PBEsol ΔSCF on r2SCAN+rVV10 geometries predicts that a surface Hf atom (bonded to 5 O, and to N of the adsorbate; 0.8 Å below the adsorbate-free surface's top heavy atom) beside reacted SiH(NMe2)3 (split into C4H13N2Si (on Hf and O) and C2H6N (on Hf)) on clean monoclinic HfO2(001) surface (surface coverage 0.95 nm⁻²) (remark: its lab check passed, but had no case like this; the surface is metastable, as it has a lower form; its calibration, in a metal, may not carry over; other products may be lower; less sure for a transition metal in a compound) has an E_B(Hf 4f7/2) (adsorbate-free surface E_vac = 0, calibrated to one experimental line) of 21.58 eV.